First-principles data

Calculations on Ca6HfS8 (Fm-3m) with PBEsol yield a lowest optical phonon at the zone centre (negative if imaginary) of 92.19 cm⁻¹. With PBEsol+D3, we obtain for tetragonal Rb2BaSiSe4 (I-42m) a lowest optical phonon at the zone centre (negative if imaginary) of -38.68 cm⁻¹. Calculations on trigonal Fr3HBr2 (P-3m1) with PET-MAD-S 1.6+D3(BJ) (machine-learned potential) yield a lowest optical phonon at the zone centre (negative if imaginary) of 22.05 cm⁻¹. Calculations on SiGe3 (P-4m2) with r²SCAN yield a lowest optical phonon at the zone centre (negative if imaginary) of 96.27 cm⁻¹. With r²SCAN, we obtain for rhombohedral InAlO3 (R3c) (-1% biaxial strain parallel to (10-10)) a lowest optical phonon at the zone centre (negative if imaginary) of 150.4 cm⁻¹, a mean electronic relative permittivity of 3.845 and a long-wavelength refractive index (mean over directions) of 1.961. With PBEsol, we obtain for tetragonal ordered Mg0.5Zn0.5S (P-4m2) (+1.5% biaxial strain parallel to (001)) a lowest optical phonon at the zone centre (negative if imaginary) of 96.05 cm⁻¹, a mean electronic relative permittivity of 5.028, a long-wavelength refractive index (mean over directions) of 2.242 and a birefringence (extraordinary less ordinary index) of -0.050. Calculations on monoclinic LiTlO (C2/m) with rVV10 yield a lowest optical phonon at the zone centre (negative if imaginary) of 36.08 cm⁻¹. With PET-MAD-S 1.6+D3(BJ) (machine-learned potential), we obtain for monoclinic C28H20N2O2S2 (P2_1/c) a lowest optical phonon at the zone centre (negative if imaginary) of 29.23 cm⁻¹. Calculations on hexagonal Sc3SnO2 (P6_3/mmc) with HSE06 yield a lowest optical phonon at the zone centre (negative if imaginary) of 54.88 cm⁻¹. Calculations on cubic Mg2Al6N (Fm-3m) with PET-MAD-S 1.6 (machine-learned potential) yield a lowest optical phonon at the zone centre (negative if imaginary) of -173.7 cm⁻¹. With PET-OMat-S (machine-learned potential), we obtain for tetragonal Ti2Ag5 (I4/mmm) a lowest optical phonon at the zone centre (negative if imaginary) of 52.16 cm⁻¹. With PBEsol, we obtain for 2H-LiTaS2 (P63/mmc) a lowest optical phonon at the zone centre (negative if imaginary) of 47.55 cm⁻¹. With r²SCAN+D3(BJ), we obtain for triclinic C28H12F4N4O2S2 (P-1) (external pressure of 3 GPa) a lowest optical phonon at the zone centre (negative if imaginary) of 61.26 cm⁻¹. With r²SCAN+D3(BJ), we obtain for hexagonal Kr (P6_3/mmc) a lowest optical phonon at the zone centre (negative if imaginary) of 23.84 cm⁻¹. With optB88-vdW, we obtain for rhombohedral COS (R3m) (external pressure of 4.5 GPa) a lowest optical phonon at the zone centre (negative if imaginary) of 181.5 cm⁻¹. With vdW-DF-cx, we obtain for LuAu2 (P6/mmm) a lowest optical phonon at the zone centre (negative if imaginary) of 43.35 cm⁻¹. With EAM (force field), we obtain for orthorhombic ordered W0.5Mo0.5Pt (Cmmm) a lowest optical phonon at the zone centre (negative if imaginary) of -27.41 cm⁻¹. With SevenNet-l3i5 (machine-learned potential), we obtain for CdMnAu2 (Fm-3m) a lowest optical phonon at the zone centre (negative if imaginary) of 69.99 cm⁻¹. Calculations on cubic TiTa4Mo (F-43m) with PBEsol yield a lowest optical phonon at the zone centre (negative if imaginary) of 67.45 cm⁻¹. Calculations on monoclinic AuSi4Sb2 (C2/m) with PET-OMat-S (machine-learned potential) yield a lowest optical phonon at the zone centre (negative if imaginary) of 63.11 cm⁻¹. With r²SCAN+D3(BJ), we obtain for tetragonal SrCuOF (P4/nmm) a lowest optical phonon at the zone centre (negative if imaginary) of -261.2 cm⁻¹. Calculations on monoclinic C9H3F2NO2S (C2/c) with rVV10 yield a lowest optical phonon at the zone centre (negative if imaginary) of 23.24 cm⁻¹. With BLYP, we obtain for orthorhombic WNbPt2 (Cmmm) a lowest optical phonon at the zone centre (negative if imaginary) of 64.35 cm⁻¹. Calculations on monoclinic Pd6NiIn2 (C2/m) with PET-OMat-S (machine-learned potential) yield a lowest optical phonon at the zone centre (negative if imaginary) of 52.23 cm⁻¹.